Calculations on a Ga-on-C substitution in KAgCO3 (Ibca) (1/4 substitution) with PBEsol yield a substitution energy of 2.5 eV.
Calculations on a Li-on-Pd substitution in Zr2PdAl3 (P63/mmc) (1/6 substitution) with r2SCAN+D3(BJ)-ATM+SOC yield a substitution energy of 1.9 eV.
Calculations on a Fe-on-Ir substitution in Ba2Ir3O9 (I23) (1/6 substitution) with LDA (remark: doubtful: it includes the strain energy of another functional's geometry) yield a substitution energy of -1.1 eV.
Calculations on a Zr-on-Ti substitution in Ti2NbIn (Fm-3m) (1/16 substitution) with r2SCAN+rVV10 yield a substitution energy of 0.3 eV.
Calculations on a Sb-on-Zr substitution in rock-salt ZrN (1/16 substitution) with HSE06 yield a substitution energy of 7.4 eV.
With PET-OMAD-S (machine-learned potential), we obtain for Mo substituting for Ti (site 3 of 3) in MgTi5N6 (C2/m) (1 in 15) a substitution energy of 2.9 eV.
Calculations on a Ni-on-Mn substitution in Mn3Co8Si5 (Pm-3m) (1/6 substitution) with PBEsol yield a substitution energy of 0.5 eV.
With r2SCAN+SOC, we obtain for an Al-on-Mg substitution in MgNi4P2 (P42/mnm) (1/4 substitution) a substitution energy of 1.3 eV.
Calculations on an Al-on-Sn substitution in Cd2HfSnO6 (R3) (1/4 substitution) with PBEsol yield a substitution energy of -1.0 eV.
Calculations on a Pb-on-Ge substitution in LaPd2GeSb (Cmme) (1/6 substitution) with TM (remark: doubtful: it includes the strain energy of another functional's geometry) yield a substitution energy of 1.1 eV.
Calculations on a Tl-on-Al substitution in AgAlO2 (P63/mmc) (1/8 substitution) with HSE06 yield a substitution energy of 8.4 eV.
Calculations on a Se-on-O substitution (site 1 of 3) in Ruddlesden–Popper Sr3Ti2O7 (I4/mmm) (1/28 substitution) with MACE-MPA-0 (machine-learned potential) yield a substitution energy of 4.9 eV.